DFT results

With DFT-r2SCAN, we obtain for NiRh5Zn2B2 (space group P4/mbm) an average Ni Bader charge of 0.14 e, an average Rh Bader charge of -0.34 e, an average Zn Bader charge of 0.65 e and an average B Bader charge of 0.12 e. Calculations on MgCoRhSn (space group F-43m) with DFT-r2SCAN yield an average Mg Bader charge of 1.61 e, an average Co Bader charge of -0.38 e, an average Rh Bader charge of -1.38 e and an average Sn Bader charge of 0.16 e. Calculations on Mg3Ga2Sn2 (space group C2/m, monoclinic) with DFT-r2SCAN yield an average Mg Bader charge of 1.53 e, an average Ga Bader charge of -0.69 e and an average Sn Bader charge of -1.60 e. With DFT-r2SCAN, we obtain for CsMgVO4 (space group P21/m) an average Cs Bader charge of 0.90 e, an average Mg Bader charge of 1.76 e, an average V Bader charge of 2.25 e and an average O Bader charge of -1.23 e.